Computed values

At the HSE06 level, tetragonal CdCl5Cs3(101) surface in I4/mcm (top layer half a layer of Cl, then Cs, from the bulk band edges) shows an E_vac − E_CBM of 2.29 eV.

At the r2SCAN level, trigonal Cu2Mg2P4Sr3(10-10) surface in P-3m1 (top layer half a layer of Sr, then MgCuP2, from the bulk band edges) (remark: The ionisation energy lies outside the usual range, so it may be wrong) shows an E_vac − E_CBM of 1.25 eV.

According to HSE06, tetragonal Br6K2Sn(101) surface in P4/mnc (top layer Br, then KBr, from the bulk band edges) has an E_vac − E_CBM of 4.62 eV.

According to r2SCAN, the (001) surface of Cu2ZnSiSeS3 in Cm (ending in half a plane of Cu over 2 S, from the bulk band edges) has an E_vac − E_CBM of 3.43 eV.

At the HSE06 level, monoclinic Rb2C6O4Br2·2H2O(011) surface in P21/c (top layer H, then Rb, from the bulk band edges) shows an E_vac − E_CBM of 2.61 eV.

According to r2SCAN+rVV10, orthorhombic Rb2S4W(001) surface in Pnma (top layer Rb, then 2 S, from the bulk band edges) has an E_vac − E_CBM of 3.01 eV.

At the r2SCAN level, orthorhombic CoCrSi(001) surface in Pnma (top layer Cr, then Si, from the bulk band edges) shows an E_vac − E_CBM of 3.95 eV.

At the r2SCAN level, tetragonal BiGaO6Sr2(101) surface in I4/m (top layer half a layer of Ga, then O, from the bulk band edges) shows an E_vac − E_CBM of 4.56 eV.

Experiment gives SiC (6H, P63mc) an electron affinity of 3.8 eV. According to HSE06, the (10-11) surface of 51R-SiC in R3m (ending in SiC over SiC, SiC, SiC and Si9C9, from the bulk band edges) has an E_vac − E_CBM of 3.37 eV.

At the r2SCAN level, orthorhombic Cu2S2Se2SnZn(100) surface in Fmm2 (top layer ZnSnSe2, then Cu2S2, from the bulk band edges) shows an E_vac − E_CBM of 5.21 eV.

According to HSE06, tetragonal Cd2HgMgS4(101) surface in I-42m (top layer half a layer of Hg, then S, from the bulk band edges) has an E_vac − E_CBM of 4.89 eV.

According to r2SCAN+U, tetragonal CrO6PdSb(110) surface in P42nm (top layer 3 O, then Pd2Cr2Sb2O6, from the bulk band edges) has an E_vac − E_CBM of 6.15 eV.